We ran LAK on r²SCAN geometries on an O atom (bonded to 1 In, 1 Ga and 2 Zn; 3.24 Å from the defect) at an O vacancy (charge 0; the missing O was bonded to 1 Ga and 2 Zn; nearest metals Ga at 1.5 Å, Zn at 1.7 Å, Zn at 2.8 Å, In at 3.1 Å and Ga at 3.6 Å) in low-density amorphous structure of InGaZnO4 at 4.75 grams per cubic centimetre (remark: such values missed their lab check; a learned potential made the glass; the sign means little, as η is near 1) and found that its nuclear quadrupole coupling constant C_Q of ¹⁷O is 1.46 MHz.
We ran ωB97M-V without VV10//ωB97X-D3(BJ) on gaseous NbF3Cl2 (name: dichlorotrifluoroniobium) (remark: not checked against measurements) and found that its isotropic static electronic polarizability is 10.6 Å3.
When the reaction RuO4 → RuO3* + O* at a full inhibitor layer of hexanethiol (bound by HexSH → C6H13S* + ½ H2; 5.7 per nm²), less one molecule per cell, on bare Ru(0001) (1.57 nm² cell, gas at 10 Pa) is calculated with transition-state theory on r²SCAN+rVV10 (remark: not checked against measurements; an unconfirmed saddle; the product can fall back, so it assumes a further step that takes 1 s; with estimated vibrations), the log10 of the site-normalised net rate (s⁻¹) at 150 °C, parallel reactions not considered is 3.6, the log10 of the site-normalised net rate (s⁻¹) at 250 °C, parallel reactions not considered is 3.0 and the log10 of the site-normalised net rate (s⁻¹) at 350 °C, parallel reactions not considered is 2.6.
When the gas-phase dissociation Ta(tBu)Cl4⁻ → Ta(tBu)Cl3 + Cl⁻ is calculated with ωB97M-V//ωB97X-D3(BJ) (remark: not checked against measurements), the 0 K dissociation energy is 2.36 eV.
When a free-standing 0.73 nm thick (111) film of Mo (space group Im-3m) (8 atomic layers, with 5.8 F atoms/nm² adsorbed in an ordered layer on the top face, 300 K, current along [1-21]) is calculated with DFT (r2SCAN) (remark: not checked against measurements), the width-normalised Sharvin conductance G_Sh/W is 5.69 G₀/nm, the ballistic conductance normalised to cross-sectional area is 0.605 ×10¹⁵ S/m², the Sharvin conductance per unit area relative to the bulk value is 0.507, the conductivity relative to bulk at the same constant relaxation time is 0.155 and the ballistic conductance relative to the clean film along the same crystal direction is 0.784.
We ran r²SCAN molecular dynamics on the recoil ejection of Cl from the surface of Si(111) with singly terminated top-layer atoms (7.8 per nm² carrying Cl instead of H, any others keeping H) (outermost Cl atom with 1 Cl-Si bond to the surface, 4.972 eV recoil along the outward surface normal, 1.15 nm² cell, 0 K, single trajectory) and found that its backward pull on the Cl atom 10.26 fs into the trajectory is 2.83 eV/Å, its backward pull on the Cl atom 23.04 fs into the trajectory is 2.37 eV/Å, its backward pull on the Cl atom 39.4 fs into the trajectory is 1.81 eV/Å, its backward pull on the Cl atom 57.49 fs into the trajectory is 0.97 eV/Å and its backward pull on the Cl atom 85.31 fs into the trajectory is 0.29 eV/Å.
When the band of the symmetric Hf-O stretch of O bonded to C and Hf (one mode per cell) at the reacting site after the step N-H* + Hf(OMe)4 → N-Hf(OMe)3* + MeOH on β-Si3N4(0001) surface terminated with 6.0 NH2 and 6.0 NH per nm² (1.5 nm² surface cell) is calculated with r²SCAN+rVV10 (remark: such values missed their lab check in r2SCAN+rVV10; the product may have lower forms; less sure, as it couples to atoms that were held), the harmonic vibrational wavenumber ν̃ is 485 cm^-1.
When the ligand transfer O* + Hhfac → O-H* + hfac*, which hands hfac to a top Hf atom (originally bonded to 5 O) on a-HfO2 surface, no adsorbates (1.19 nm² supercell) is calculated with ωB97M-V//r²SCAN+rVV10 (remark: not checked against measurements; one patch of a glass that a learned potential made), the binding energy of the reactant on the surface before reaction (negative if bound) is -1.73 eV and the reaction energy referenced to the separated reactants is -3.43 eV.
When the gas-phase dissociative electron attachment e⁻ + AlHPh → AlH + Ph⁻ is calculated with CCSD(T)//ωB97X-D3(BJ) (remark: not checked against measurements), the reaction threshold energy from thermochemistry at 0 K is 1.29 eV.
When the reaction O-AlCl2* + H2O + H2O → O-AlCl(OH)* + HCl + H2O (co-reactant's ligand exchange; following O-H* + AlCl3 → O-AlCl2* + HCl; the grafted Al is bonded to one O and one OH of the surface) on silanol-terminated SiO2(101) in the α-cristobalite structure, α_OH = 4.9 OH/nm² (single silanols only) (1.63 nm² supercell) is calculated with r²SCAN+rVV10 (remark: the saddle covers only part of the step), the ZPE correction to the activation barrier, relative to the adsorbed state is -0.08 eV and the zero-point energy correction to the transition-state energy relative to the separated reactants is 0.13 eV.
We ran rev-vdW-DF2 with spin-orbit coupling on an antiparallel-stacked HfSe2 bilayer in the AbC AcB configuration (compressed along the stacking direction at 8 GPa, stacking written bottom first, anions in caps) (remark: not checked against measurements) and found that its electrostatic potential offset Δφ of the upper layer relative to the lower (averaged over atomic positions) is 70.4 mV.
When the gas-phase reaction Ag(OH) → Ag + OH is calculated with r²SCAN-D4//PBE0-D3(BJ) (remark: not checked against measurements), the reaction enthalpy for bond cleavage at 298 K is 230.6 kJ mol⁻¹.
When the reaction N-TiCl3* + NH3 → N-TiCl2(NH2)* + HCl (co-reactant's ligand exchange; following N-H* + TiCl4 → N-TiCl3* + HCl; the grafted Ti is bonded to one N and two NH of the surface) on TiN(111), with a full layer of NH in the places of the next N (0.93 nm² supercell) is calculated with RPBE//r²SCAN+rVV10 (remark: not checked against measurements), the pre-reaction adsorption energy, negative when bound is -0.27 eV, the energy of reaction between isolated reactants and isolated products is 0.81 eV, the energy of the separated products relative to the separated reactants, at the best site found is 0.91 eV, the reaction energy excluding product desorption (separated reactants to adsorbed products) is 1.00 eV and the desorption energy of the gaseous product is -0.20 eV.
We ran PBEsol + dilute-defect thermodynamics on cubic Ni3Si (space group Pm-3m) (Si excess of 0.2 at.%) (remark: the same calculation in r2SCAN missed its lab check on diffusion in compounds) and found that its effective activation energy for Ni vacancy-mediated diffusion at 300 °C (formation + migration) is 2.45 eV, its effective activation energy for Si vacancy-mediated diffusion at 300 °C (formation + migration) is 5.54 eV, its apparent diffusion activation energy at 300 °C, Si antisite–vacancy complex mechanism, formation plus migration is 2.18 eV, its Q_2V,eff at 300 °C (E_f,2V + E_m,2V) is 5.28 eV, its effective activation energy for diffusion via the Ni interstitial at 300 °C (formation + migration) is 4.10 eV and its effective activation energy for diffusion via the Si interstitial at 300 °C (formation + migration) is 3.72 eV.
We ran DFT (r2SCAN) on InP (F-43m) with C on 3.7% of the In sites (7.3×10²⁰ cm⁻³) (periodic array of neutral dopants, at the undoped r2SCAN+rVV10 lattice, site symmetry 3m) (remark: not checked against measurements; another form is close in energy, and other methods may prefer it) and found that its average distance from C to its nearest neighbors is 2.196 Å, its shortest nearest-neighbour bond length at the carbon atom is 1.869 Å, its max. C NN distance is 3.175 Å, its off-centre displacement of carbon is 0.71 Å, its mag. moment/dopant is 1 μ_B and its average bond length of the replaced host atom before doping is 2.549 Å.
We ran DFT (r2SCAN) on a Ga atom (bonded to 4 O; 3.52 Å from the defect) at an O vacancy (charge +2; the missing O was bonded to 3 Ga; nearest metals Ga at 2.0 Å, Ga at 2.1 Å, Ga at 2.2 Å, Ga at 2.9 Å and Ga at 3.5 Å) in amorphous 1:4:1 indium-gallium-zinc oxide (remark: not checked against measurements; a learned potential made the glass; includes a lasting rearrangement of the glass; without the cell's charged background, about 0.2 eV higher per unit of positive charge; with the core hole its sign may differ) and found that its ΔE_B(Ga 1s, initial state) with respect to the pristine-film Ga average is 0.76 eV and its initial-state contribution to the Ga 1s binding energy shift, referenced to the same atom with no defect present is 0.24 eV.